Simulation summary

Calculations on 1L-PdSe$_{2}$ on an In(001) electrode with r²SCAN+rVV10 (remark: the sheet didn't stay whole) yield an unrelaxed work of adhesion of 0.696 J/m2, a vertical separation d$_{z}$ at the interface of 2.59 Å, a contact work function of 4.05 eV and a vacuum-level shift ΔE$_{vac}$ upon sheet adsorption of 0.519 eV. With r²SCAN+rVV10, we obtain for monolayer WSSe (Se side down) on VS2 an unrelaxed work of adhesion of 0.350 J/m2, a vertical separation d$_{z}$ at the interface of 3.26 Å, a contact work function of 5.69 eV and a vacuum-level shift ΔE$_{vac}$ upon sheet adsorption of 0.222 eV. Calculations on 1L-PdSe$_{2}$ on a Tl(0001) electrode with r²SCAN+rVV10 yield an unrelaxed work of adhesion of 0.572 J/m2, a vertical separation d$_{z}$ at the interface of 2.72 Å, a contact work function of 3.62 eV and a vacuum-level shift ΔE$_{vac}$ upon sheet adsorption of 0.820 eV. With r²SCAN+rVV10, we obtain for 1L-PdSe$_{2}$ on a Re(0001) electrode (remark: the sheet didn't stay whole) an unrelaxed work of adhesion of 4.00 J/m2, a vertical separation d$_{z}$ at the interface of 2.10 Å, a contact work function of 5.04 eV and a vacuum-level shift ΔE$_{vac}$ upon sheet adsorption of 0.186 eV. Calculations on 1L-α-In$_{2}$Se$_{3}$ (tetrahedral In down) on a VS$_{2}$ electrode with r²SCAN+rVV10 yield an unrelaxed work of adhesion of 0.260 J/m2, a vertical separation d$_{z}$ at the interface of 3.33 Å, a contact work function of 5.68 eV and a vacuum-level shift ΔE$_{vac}$ upon sheet adsorption of 0.941 eV. Calculations on 1L-antimonene on a VN(100) electrode with r²SCAN+rVV10 yield an unrelaxed work of adhesion of 0.551 J/m2, a vertical separation d$_{z}$ at the interface of 3.01 Å, a contact work function of 3.78 eV and a vacuum-level shift ΔE$_{vac}$ upon sheet adsorption of 0.116 eV. With r²SCAN+rVV10, we obtain for monolayer SnS2 on TiS2 an unrelaxed work of adhesion of 0.232 J/m2, a vertical separation d$_{z}$ at the interface of 3.30 Å, a contact work function of 5.91 eV and a vacuum-level shift ΔE$_{vac}$ upon sheet adsorption of -0.129 eV. With r²SCAN+rVV10, we obtain for monolayer PtS2 on Ti3C2Cl2 an unrelaxed work of adhesion of 0.246 J/m2, a vertical separation d$_{z}$ at the interface of 3.34 Å, a contact work function of 4.51 eV and a vacuum-level shift ΔE$_{vac}$ upon sheet adsorption of 0.253 eV. With r²SCAN+rVV10, we obtain for 1L-MoSe$_{2}$ on a 1T-TaSe$_{2}$ electrode an unrelaxed work of adhesion of 0.293 J/m2, a vertical separation d$_{z}$ at the interface of 3.45 Å and a contact work function of 4.83 eV. Calculations on monolayer GaSe on Sc(0001) with r²SCAN+rVV10 (remark: the sheet didn't stay whole) yield an unrelaxed work of adhesion of 4.68 J/m2, a contact work function of 3.69 eV and a vacuum-level shift ΔE$_{vac}$ upon sheet adsorption of 1.18 eV. Calculations on 1L-ZrSe$_{3}$ on a W(111) electrode with r²SCAN+rVV10 (remark: the sheet didn't stay whole) yield an unrelaxed work of adhesion of 3.95 J/m2, a vertical separation d$_{z}$ at the interface of 1.94 Å, a contact work function of 4.25 eV and a vacuum-level shift ΔE$_{vac}$ upon sheet adsorption of 0.719 eV. Calculations on monolayer PdSe2 on Ti2CCl2 with r²SCAN+rVV10 yield an unrelaxed work of adhesion of 0.233 J/m2, a vertical separation d$_{z}$ at the interface of 3.26 Å, a contact work function of 4.63 eV and a vacuum-level shift ΔE$_{vac}$ upon sheet adsorption of 0.103 eV. With r²SCAN+rVV10, we obtain for 1L-MoTe$_{2}$ on a Cu(111) electrode an unrelaxed work of adhesion of 1.06 J/m2, a vertical separation d$_{z}$ at the interface of 2.53 Å, a contact work function of 4.77 eV and a vacuum-level shift ΔE$_{vac}$ upon sheet adsorption of -0.542 eV. With r²SCAN+rVV10, we obtain for 1L-PtS$_{2}$ on a NbS$_{2}$ electrode an unrelaxed work of adhesion of 0.280 J/m2, a vertical separation d$_{z}$ at the interface of 3.23 Å, a contact work function of 6.31 eV and a vacuum-level shift ΔE$_{vac}$ upon sheet adsorption of -0.240 eV. Calculations on monolayer Sb2Te3 on NbS2 with r²SCAN+rVV10 yield an unrelaxed work of adhesion of 0.348 J/m2, a vertical separation d$_{z}$ at the interface of 3.21 Å, a contact work function of 6.29 eV and a vacuum-level shift ΔE$_{vac}$ upon sheet adsorption of -1.26 eV. With r²SCAN+rVV10, we obtain for 1L-WSSe (S side down) on a RuO$_{2}$(110) electrode an unrelaxed work of adhesion of 0.401 J/m2, a vertical separation d$_{z}$ at the interface of 2.37 Å, a contact work function of 5.46 eV and a vacuum-level shift ΔE$_{vac}$ upon sheet adsorption of -0.750 eV. With r²SCAN+rVV10, we obtain for 1L-WSi$_{2}$N$_{4}$ on a Ca$_{2}$N electrode an unrelaxed work of adhesion of 0.662 J/m2, a vertical separation d$_{z}$ at the interface of 2.54 Å, a contact work function of 3.65 eV and a vacuum-level shift ΔE$_{vac}$ upon sheet adsorption of -0.852 eV. With r²SCAN+rVV10, we obtain for monolayer SnSe on RhTe2 an unrelaxed work of adhesion of 0.422 J/m2, a vertical separation d$_{z}$ at the interface of 3.18 Å, a contact work function of 5.19 eV and a vacuum-level shift ΔE$_{vac}$ upon sheet adsorption of -0.529 eV. Calculations on 1L-antimonene on a TiS$_{2}$ electrode with r²SCAN+rVV10 yield an unrelaxed work of adhesion of 0.270 J/m2, a vertical separation d$_{z}$ at the interface of 3.32 Å, a contact work function of 5.94 eV and a vacuum-level shift ΔE$_{vac}$ upon sheet adsorption of -0.836 eV. Calculations on 1L-MoS$_{2}$ on a Sb(0001) electrode with r²SCAN+rVV10 yield an unrelaxed work of adhesion of 0.267 J/m2, a vertical separation d$_{z}$ at the interface of 3.39 Å, a contact work function of 4.23 eV and a vacuum-level shift ΔE$_{vac}$ upon sheet adsorption of 0.203 eV. Calculations on monolayer phosphorene on Nb2CS2 with r²SCAN+rVV10 yield an unrelaxed work of adhesion of 0.339 J/m2, a vertical separation d$_{z}$ at the interface of 3.30 Å, a contact work function of 5.78 eV and a vacuum-level shift ΔE$_{vac}$ upon sheet adsorption of -0.537 eV. With r²SCAN+rVV10, we obtain for 1L-α-In$_{2}$Se$_{3}$ (octahedral In down) on a Pt(111) electrode (remark: the sheet didn't stay whole) an unrelaxed work of adhesion of 1.66 J/m2, a vertical separation d$_{z}$ at the interface of 2.38 Å, a contact work function of 5.85 eV and a vacuum-level shift ΔE$_{vac}$ upon sheet adsorption of -1.72 eV. Calculations on 1L-SnO on a VN(100) electrode with r²SCAN+rVV10 yield an unrelaxed work of adhesion of 0.533 J/m2, a vertical separation d$_{z}$ at the interface of 2.94 Å, a contact work function of 3.78 eV and a vacuum-level shift ΔE$_{vac}$ upon sheet adsorption of -0.166 eV. With r²SCAN+rVV10, we obtain for 1L-HfS$_{2}$ on a Pt(111) electrode (remark: the sheet didn't stay whole) an unrelaxed work of adhesion of 1.62 J/m2, a vertical separation d$_{z}$ at the interface of 2.26 Å, a contact work function of 5.85 eV and a vacuum-level shift ΔE$_{vac}$ upon sheet adsorption of -0.385 eV.